alpha-LiFeO2-type lithium indium oxide (ε<sub>biax</sub> = +2.4% in the (001) plane, all other strains zero) was studied in RPBE, where its computed lowest direct bandgap equals 1.888 eV.